Computed values

| compound | system | method | result |
|---|---|---|---|
| Ru(dmbd)(CO) adsorbed on Al/Ru-terminated RuAl(110) | dmbd: 2,3-dimethylbutadiene | rev-vdW-DF2 | r_max(C–C), adsorbate-internal bonds 1.50 Å; internal C-O bond length of the adsorbate 1.24 Å |
| Hf(MeCp)2(NH2) adsorbed on Hf/N-terminated HfN(100) | - | rev-vdW-DF2 | r_max(C–C), adsorbate-internal bonds 1.49 Å; internal Hf-N bond length of the adsorbate 2.28 Å |